Simulation summary

We ran r2SCAN+rVV10 on CuNb2S4 in P3m1 and found that its layer thickness between outermost nuclei is 9.62 Å, its layer strain when freed is 0.0 %, its layer spacing in the crystal is 12.65 Å and its shortest contact between layers is 3.60 Å.

We ran r2SCAN on the YSc5N6 (10-1) surface in C2/m (top layer YSc5N6, then YSc5N6) and found that its outer atoms move out from slab middle (N) is -0.07 Å, its outer atoms move out from slab middle (Sc) is -0.09 Å and its outer atoms move out from slab middle (Y) is 0.11 Å.

We ran HSE06 on the (100) surface plane of pyroxmangite (MnSiO3) (top layer O (out of MnO3), then Mn (out of MnO), O (out of MnO), MnO2 (out of MnO3) and Si, from the bulk band edges) and found that its ionization energy is 6.80 eV.

We ran r2SCAN on the Zr6TiBi2 (11-20) surface in P-62m (top layer 2 Zr, then TiBi2 and, on the other side, top layer Zr, then 2 Zr) and found that its mean surface energy is 1.35 J/m² and its mean tensile surface stress averaged over directions is 0.4 N/m.

We ran r2SCAN on the Mg2InPN4 (230) surface in Pmn2_1 (top layer MgIn (out of Mg4In2P2N4), then N, N, Mg3InP2N4 (out of Mg4In2P2N4) and N) and found that its filled surface states above valence top is 0.25 eV, its empty surface states below conduction bottom is 0.32 eV and its tensile surface stress averaged over directions is 0.2 N/m.

When hydrogen at an interstitial site in LaAlO3 in Cmcm is calculated with DD-RSH-CAM, the transition level above valence band (+1/-1) is 5.46 eV and the transition level below conduction band (+1/-1) is 2.33 eV.

We ran HSE06 on the KGaCr2O8 (001) surface in C2/m (top layer a half-occupied layer of K, then O, from the bulk band edges) and found that its ionization energy is 6.58 eV.

We ran r2SCAN with HSE06 band edges on La vacancy in Li5La5Si4N12 in P-4b2 (site 2d at 0 0.5 0.5, in the growth that favours it most) and found that its formation energy with Fermi level in mid gap is 4.16 eV.

We ran r2SCAN on the TbPtIn (10-10) surface in P-62m (top layer Tb, then Pt) and found that its surface energy is 1.42 J/m2.

When hydrogen at an interstitial site in HgZnSe2 in I-42d (defect formation energy minimized over growth conditions) is calculated with r2SCAN+rVV10 with HSE06 band edges, the formation energy with Fermi level at valence band top (charge +1) is 0.66 eV and the formation energy with Fermi level at valence band top (charge 0) is 1.66 eV.

We ran r2SCAN+rVV10 with HSE06 band edges on a nitrogen-on-selenium substitution in kawazulite (Bi2Te2Se) (defect formation energy minimized over growth conditions) and found that its formation energy with Fermi level in mid gap is 3.46 eV.

We ran r2SCAN with HSE06 band edges on a zirconium-on-scandium substitution in Sc2(CN2)3 in R-3c (assuming phase equilibrium with the bulk decomposition products) (remark: further charges may be stable) and found that its formation energy with Fermi level at valence band top (charge +1) is -1.85 eV, its formation energy with Fermi level at valence band top (charge 0) is 1.89 eV, its formation energy with Fermi level at valence band top (charge -1) is 5.46 eV and its formation energy with Fermi level at valence band top (charge -2) is 9.73 eV.